Calculated properties

Crystal, Symmetry, Method, Result, measured
Hg₂RuBr₈, P1̄, r2SCAN+rVV10, magnetic moment per atom 0.0 μ_B/atom, -
Ba₃Te₄O₁₁, P1̄, r2SCAN meta-GGA, barium 5p occupation number per atom 5.9; DOS-weighted average of E − E_VBM over occupied Ba 5p states -10.43 eV; tellurium 5s occupation number per atom 1.3; DOS-weighted average of E − E_VBM over occupied Te 5s states -7.93 eV; tellurium 5p occupation number per atom 2.0; DOS-weighted average of E − E_VBM over occupied Te 5p states -3.83 eV, -
LaPd₄Sn₁₂, Im3̄, r2SCAN meta-GGA, reflectance dip wavelength 740 nm; reflectance R(λ_dip) 63 %, -
Pd₄Te, Fdd2, r2SCAN meta-GGA, shear modulus 21.6 GPa; Young's modulus 61.7 GPa; Poisson coefficient 0.42; density 11.1 g cm⁻³; bulk modulus B 132 GPa; universal anisotropy index A^U 0.66, Pd4Te (primitive cubic): density 11.4 g/cm³ (pycnometry)
CoPt₄, R3̄m, r2SCAN meta-GGA, volume 15 Å³/atom, -
RhPtAl, Pnma, r2SCAN meta-GGA, E_f -0.8 eV/atom, -
La8NSe4S3, R-3m, r2SCAN+rVV10, R at λ = 450 nm 15 %; R at λ = 550 nm 11 %; R at λ = 633 nm 46 %; R at λ = 650 nm 52 %, -
Ca3Au2In3, P-62m, r2SCAN meta-GGA, worst-axis resistivity scaling figure of merit ρ_0 × λ 16.7 ×10⁻¹⁶ Ω m², -